OH-terminated monoclinic HfO₂(-111) (2.3 terminal and 2.3 bridging OH nm⁻²), MoF6 adsorbed, 1.31 nm² surface unit cell, gas-phase pressure of 10 Pa by transition-state theory on r2SCAN+rVV10 (remark: not checked against measurements; includes a rearrangement of the surface; the adsorbed molecule has a nearly broken bond; the reference surface relaxed to a lower form) → log10 of the equilibrium fractional coverage by the intact molecule at 250 °C, ignoring reactions 0.0